r2SCAN gives Ca2Ag4Zn5 (space group Fmmm) a mean Bader charge (Ca) of 1.42 e, a mean Bader charge (Ag) of -0.63 e and a mean Bader charge (Zn) of -0.06 e. r2SCAN predicts that Hf2Ru3Ir3 (space group Pmmm) has a mean Bader charge (Hf) of 1.79 e, a mean Bader charge (Ru) of -0.31 e and a mean Bader charge (Ir) of -0.88 e. r²SCAN+rVV10 predicts that C9H11ClCu2O10 (space group Cmcm) has a mean Bader charge (Cu) of 1.28 e, a mean Bader charge (H) of 0.48 e, a mean Bader charge (C) of 0.55 e, a mean Bader charge (O) of -1.21 e and a mean Bader charge (Cl) of -0.74 e. r2SCAN predicts that MgAlSi (space group P4/nmm) has a mean Bader charge (Mg) of 1.55 e, a mean Bader charge (Al) of 1.49 e and a mean Bader charge (Si) of -3.04 e.